DFT results

Q: What does harmonic transition-state theory on r²SCAN+rVV10//rev-vdW-DF2 give for CH3CH2I(ads) → CH3CHI(ads) + H(ads) on Mo(110) at a F precoverage of 10.7 nm⁻² (1.12 nm² surface supercell) (remark: the same calculation in rev-vdW-DF2 missed its lab check on clean surfaces' barriers; the layer has a lower arrangement that the search missed; the layer rearranges into a higher form than its reference, and a lower one may exist; any barrier to entering the layer is left out)?
A: The log10 of the reaction probability per collision from the gas (300 °C, if the layer doesn't block it) is -4.5.

Task: estimate the harmonic transition-state theory on r²SCAN+rVV10//rev-vdW-DF2 result for CH3OH(ads) → CH2OH(ads) + H(ads) on Ru(10-15) at an O precoverage of 8.9 nm⁻² (1.35 nm² surface supercell) (remark: the same calculation in rev-vdW-DF2 missed its lab check on clean surfaces' barriers; the layer rearranges into a higher form than its reference, and a lower one may exist; the search may have missed a lower arrangement of the layer; any barrier to entering the layer is left out).
Answer: log10 of the reaction probability per collision from the gas (300 °C, if the layer doesn't block it) -3.5

Task: estimate the harmonic transition-state theory on RPBE//rev-vdW-DF2 result for the reaction IrCp(CO)2* → Ir(CO)2* + (Cp)* on Ir(111) precovered with 5.6 CO per nm² (1.61 nm² cell) (remark: may be too fast, as any rise to the separated fragments isn't counted).
Answer: log10 of the reaction probability per collision from the gas (300 °C, if the layer doesn't block it) -16.8